When CoPd2Ni5Si8 [Pm] is calculated with MACE-MPA-0 (machine-learned potential), the mean atomic volume is 13 Å3/atom.

When the (11-20) facet of Sn2GeSeTe2 [P3m1] (4.3 Å thick layer) is calculated with PBEsol, the electron affinity (EA) is 3.9 eV.

We ran PBEsol on a neutral Si-on-Sn antisite (next to 3 Ge and 1 Si) in Si3GeSn2 [P3m1] (supercell size: 24 atoms) and found that its mean outward NN displacement Δr around the defect is -0.159 Å and its greatest distance moved by any host atom is 0.206 Å.

We ran PBE on the (100) facet of Ge5C [I-4m2] (slab thickness 7.5 Å, H-passivated) (remark: doubtful) and found that its D(E) averaged from about 0.2 eV below to about 0.2 eV above E_F is 0.028 states/eV per atom.